Computed values

crystal & symmetry & case & theory & result \\
\hline
(10$\bar{1}$0)-oriented LaCoZn surface & P$\bar{6}$2m, #189 & 18.2 Å film & HSE06 & density of states N(E) averaged over approximately E$_F$ ± 0.2 eV 0.452 states/eV per atom \\
ZnWO$_4$ & P2/c, #13 & Ge replacing W (GeW), 1 in 4 & r²SCAN+rVV10 & substitutional energy 6.5 eV \\